Compound & Symmetry & Case & Method & Theoretical band gap [eV] \\
\hline
GaV3O8 & Cm & -1.2% uniaxial strain along [010] & r²SCAN & 0.00 \\
Sn2Pt3Ti3Si & P3m1 & - & SCAN+rVV10 & 1.05 \\